When a (010)-cut slab of Ni2SnY2 (about 11 Å thick, with Pd for the outermost Ni) is calculated with HSE06, the calculated band gap E_g is 0.0 eV.
When trigonal Ag8CuIn5 (P3m1, no. 156) is calculated with LDA, the heat of formation is 0.1 eV/atom.